formula; space group; system; functional; calculated E_g [eV]
Mg4Ta2O9; P63/m; -; r2SCAN+D3(BJ)-ATM; 5.0
In3Al2AsSb4; R3m; at 2 GPa; HSE; 0.4
Sn2NiF6; P-3; -; SCAN0; 5.8
NbIrCo2; P4/mmm; +0.8% biaxial strain in the (110) plane; HSE; 0.0
Sr2AlVO6; Fm-3m; -; WC; 1.3
D022 VAl3; I4/mmm; -; r2SCAN+SOC; 0.0
RbK3Zn2As2H2; Pm; -3.6% uniaxial strain along [001]; mBJ; 2.9
K2LiTlI4; P2/m; -; TASK; 5.1